When tavorite LiVPO4F (ion: Li, by: vacancy, directions: 1) is calculated with r²SCAN+U (on a learned potential's structures, which DFT didn't relax again where its forces were small, with any size correction from that potential's own relaxations), the migration energy for vacancy-mediated Li diffusion along the most favorable pathway is 0.43 eV.